DFT results

At the GGA-PBEsol level, triclinic MgPd7Au4 [P-1] shows an energy of formation of -0.23 eV per atom. According to r²SCAN, tetragonal MgCd3S4 [I-42m] has an energy of formation of -1.02 eV per atom. According to r²SCAN, monoclinic Ho(SH)S [P21/m] has an energy of formation of -1.56 eV per atom. At the r²SCAN level, monoclinic Pd6Ag3Te [P21/m] shows an energy of formation of -0.15 eV per atom. At the r²SCAN level, hexagonal ZrMn6GaSn5 [P-6m2] shows an energy of formation of -0.16 eV per atom. According to optB86b-vdW, tetragonal ZrW7 [P4/mmm] has an energy of formation of 0.01 eV per atom. According to r²SCAN, monoclinic MoPd7 [C2/m] has an energy of formation of -0.08 eV per atom. According to r²SCAN, monoclinic scandium tellurite [P21/c] has an energy of formation of -2.08 eV per atom. According to r²SCAN, hexagonal LiSrGa4 [P6/mmm] has an energy of formation of -0.45 eV per atom. According to r²SCAN, Ce4Fe3B6 [R-3m] has an energy of formation of -0.37 eV per atom. When Sb2Se3 (orthorhombic, Pnma) is measured, the formation enthalpy is -127.6 kJ/mol (298 K). At the r²SCAN+rVV10 level, monoclinic antimony selenide [P21/c] shows an energy of formation of -0.26 eV per atom. At the r²SCAN+D4 level, Si3Te4 [R-3m] shows an energy of formation of 0.11 eV per atom. According to r²SCAN, MgCu2-type YFe2 has an energy of formation of 0.04 eV per atom. According to r²SCAN+rVV10, rhombohedral Mg2Zn3Sn2 [R3m] has an energy of formation of 0.05 eV per atom. At the r²SCAN+rVV10 level, monoclinic Sr2InGe [P21/m] shows an energy of formation of -0.65 eV per atom. At the r²SCAN level, monoclinic Sr2PtZn3 [Cm] shows an energy of formation of -0.49 eV per atom. At the r²SCAN level, trigonal Ti6ON2 [P-31m] shows an energy of formation of -1.62 eV per atom. According to r²SCAN+rVV10, rhombohedral Sn2BiTe [R-3m] has an energy of formation of -0.05 eV per atom. According to r²SCAN, Ti2GeSi3 [C2221] has an energy of formation of -0.47 eV per atom. At the r²SCAN+rVV10 level, monoclinic CuCd2GaSe2S2 [Cm] shows an energy of formation of -0.60 eV per atom. At the r²SCAN level, tetragonal DyZnAsO [P4/nmm] shows an energy of formation of -2.06 eV per atom. At the r²SCAN level, trigonal SbTeCl [P3m1] shows an energy of formation of -0.53 eV per atom. According to r²SCAN, monoclinic CdSn3Ta2O9 [Cm] has an energy of formation of -2.12 eV per atom. At the r²SCAN+rVV10 level, MnGa2Se4 [I-4] shows an energy of formation of -0.77 eV per atom.